First-principles data

| Crystal | Space group | measured | Theory | Remark | Result |
|---|---|---|---|---|---|
| Tl2Bi3O4Br3 | P4/mmm | - | r2SCAN+rVV10 | - | net magnetization 0.0 μ_B/atom |
| ScZrVF9 | P2/m | - | r2SCAN+U | - | atomic volume 18 Å³ per atom |
| Li3Mg2Zr2B2 | P-6m2 | - | PBE | metallic, and in good metals electrons carry most of the heat | Debye average elastic wave velocity (vm) 3.17 km s⁻¹; maximum sound velocity over all directions 7.37 km s⁻¹; slowest speed of sound in any crystal direction 1.93 km s⁻¹; polycrystalline specific acoustic impedance ρv_L 14.9 MRayl; minimum lattice thermal conductivity at 300 K (Cahill model) 0.85 W/(m·K) |
| Li4BaMgTe4 | I-4m2 | - | r²SCAN | - | density ρ 4.14 g cm⁻³; E_coh per atom 3.21 eV atom⁻¹ |
| KAgCl2 | I41/amd | - | r2SCAN+rVV10 | - | atomic volume 25 Å³ per atom |
| NiMnO3 | P21/m | NiMnO3 (ilmenite, R-3): saturation moment per atom = 0.14 μB (approximate, per formula unit) | r2SCAN+rVV10 | - | net magnetization 0.0 μ_B/atom |
| CaAl2Se4 | Cccm | - | r2SCAN+rVV10 | - | G 23 GPa; E 58 GPa |
| MnFeCrTcO6 | R3 | - | r2SCAN+U | - | max. atomic moment 4.01 μB; volume magnetization μ0M 0.00 T; magnetic energy difference ΔE = E_other − EFM (lowest-energy other order) -146 meV per magnetic atom |